crystal	symmetry	case	method	shortest C–Hf bond length, q = -2 [Å]	displacement of C from the lattice site in charge state -2 [Å]
1T-HfS$_2$	P-3m1, No. 164	carbon substituting for sulfur (CS)	hybrid DFT (HSE06)	2.06	0.50